| Crystal | Case | Method | Mean distance to the nearest neighbour [Å] | Distance between the film's outermost nuclei [Å] | Shortest distance between two atoms [Å] |
|---|---|---|---|---|---|
| gold (Au) | (001) facet, 14.6 Å film | DFT-PBE | 2.943 | 12.50 | 2.936 |